Calculated properties

When AcUHfO6 (P-31c, no. 163) is calculated with r²SCAN+U, the electron effective mass is 6.70 m_0.
When C7H6F2 (P21/c) is calculated with r²SCAN+rVV10, the electron effective mass is 2.70 m_0.
When Ag2PbCl4 (C2/m, no. 12) is calculated with r²SCAN+rVV10, the electron effective mass is 0.86 m_0.
We ran r²SCAN+rVV10 on SiSb (C2/m, no. 12) and found that its electron effective mass is 0.29 m_0.
When Sr2LaGaO5 (Fmmm, no. 69) is calculated with r²SCAN, the electron effective mass is 2.30 m_0.
When AuV2O6 (C2/c) is calculated with r²SCAN+U, the electron effective mass is 1.50 m_0.
We ran r²SCAN on Ac2IF5 (Immm) and found that its electron effective mass is 0.39 m_0.
We ran r²SCAN+rVV10 on Rb4Pm3TmS8 (R-3m, no. 166) and found that its electron effective mass is 0.64 m_0.
We ran r²SCAN+rVV10 on Cs2CuCdCl6 (I4/mmm, no. 139) and found that its electron effective mass is 3.80 m_0.
We ran r²SCAN+U on FeAs2O4 (P42/mbc) and found that its electron effective mass is 1.00 m_0.
We ran r²SCAN+rVV10 on C11H11BrS3Si (P-1, no. 2) and found that its electron effective mass is 0.98 m_0.
When C11H9FN2O3 (P-1, no. 2) is calculated with r²SCAN+rVV10, the electron effective mass is 7.90 m_0.
When GdYS2F2 (P4mm) is calculated with r²SCAN, the electron effective mass is 0.44 m_0.
We ran r²SCAN+rVV10 on C7H7BrO (P21, no. 4) and found that its electron effective mass is 1.70 m_0.
When C19H17NO3 (P-1, no. 2) is calculated with r²SCAN+rVV10, the electron effective mass is 39.00 m_0.
When AcMgPbI (R-3m, no. 166) is calculated with r²SCAN+rVV10, the electron effective mass is 0.49 m_0.
We ran r²SCAN+rVV10 on NaTl2YCl6 (R-3) and found that its electron effective mass is 0.75 m_0.
When C7H13O8N (P1, no. 1) is calculated with r²SCAN+rVV10, the electron effective mass is 5.60 m_0.
When Tl3AgF6 (C2/m) is calculated with r²SCAN, the electron effective mass is 4.60 m_0.
We ran r²SCAN on aluminium metaphosphate (AlP3O9) (P-3c1, no. 165) and found that its electron effective mass is 0.54 m_0.
We ran r²SCAN on BaAg2Pa2O7 (Immm, no. 71) and found that its electron effective mass is 0.69 m_0.
We ran r²SCAN on ordered In0.25Ga0.75N (P3m1, no. 156) and found that its electron effective mass is 0.15 m_0.
We ran r²SCAN on Sm5Ru2O12 (C2/m) and found that its electron effective mass is 10.00 m_0.
When C14H4S12 (P-1, no. 2) is calculated with r²SCAN+rVV10, the electron effective mass is 3.10 m_0.